Crystal & Symmetry & Method & ΔE for the lowest-energy site swap of two unlike atoms [eV] \\
\hline
sodium lanthanum sulfide (NaLaS$_{2}$) & #141 & r²SCAN & 0.66 \\
barium copper thorium telluride (Ba$_{2}$Cu$_{2}$ThTe$_{5}$) & #12 & r²SCAN+rVV10 & 1.30 \\
Ag3NbS4 & P-43m & r²SCAN & 3.07 \\
silver vanadium sulfide (Ag$_{3}$VS$_{4}$) & #31 & r²SCAN & 3.08 \\